[r2SCAN+D3(BJ)-ATM+SOC] tetragonal SrLa2Ag (110) in #99, d_slab = 8.0 Å: work function φ = 2.66 eV
[PET-OMat-S (machine-learned potential)] orthorhombic Pd4Pt2Ge3 in #38 (remark: doubtful: the cell and its end members may not have kept one structure): ΔE_mix vs. P-62m Pt2Ge and P-62m Pd2Ge = -33.68 meV per atom
[r2SCAN] monoclinic Hf4NbC2N3 in #8, C-site Si (Si_C) (site 1 of 2), 1 in every 6 substituted: a = 10.30 Å, length of lattice vector b = 4.593 Å, unit-cell parameter c = 7.262 Å, doped-site bond distance d_avg, averaged over the 6 nearest neighbours = 2.425 Å, ΔV/V (per-atom volumes) = 3.426 %
[r2SCAN] tetragonal InAl2NP2 (100) in #119, d_slab = 7.5 Å: surface formation energy = 0.75 J/m^2
[r2SCAN+SOC] MoIr2Al in P4/mmm, (110) surface, 8.0 Å film: work function φ = 4.80 eV
[rSCAN] cubic Sr6ZrO8 in #225 (remark: doubtful: it includes the strain energy of another functional's geometry): ΔH_f = -3.21 eV per atom
[r2SCAN+SOC] tetragonal WRu3Si2 (110) in #123, d_slab = 8.1 Å: work function φ = 4.77 eV
[PBEsol] trigonal FeCoAl in #156, neutral Al antisite on the Co site (Al_Co) (14-fold site), 36-atom cell, μ_i = μ_i(pure element): formation energy E_f = 0.50 eV
[MS0] WMo2Se3Te3 in Cm, sheet, 1 layer: CBM effective mass = 0.47 m₀
[HSE06] tetragonal CoPt2Pd in #123: density of states N(E) averaged over approximately E_F ± 0.2 eV = 0.364 states/eV per atom, spin polarisation near the Fermi level = -13.93 %, highest spin moment of any atom = 2.424 Bohr magnetons
[HSE06] marrite (AgPbAsS3): min. internuclear distance = 2.252 Å
[r2SCAN] Sc5AsSe5 in C2/m, (010) surface, 8.1 Å film: surface formation energy = 0.52 J/m^2
[PBEsol] SrPd2Sb in Pnma, (010) surface, 10.6 Å film: density of states N(E) averaged over approximately E_F ± 0.2 eV = 0.341 states/eV per atom
[r2SCAN] rhombohedral HfTaC2 in #166, Ta-site vanadium, 1 in every 7 substituted: substitution energy = 0.90 eV
[HSE06] NaScP2S6 in Fdd2: theoretical largest energy gap near the Fermi level = 3.836 eV, theoretical HOMO-LUMO gap = 3.836 eV
[r2SCAN+SOC] HfNb2Sb in Cmcm, Sn substituting for Sb, 25% Sn: density of states N(E) averaged over approximately E_F ± 0.4 eV = 0.674 states/eV per atom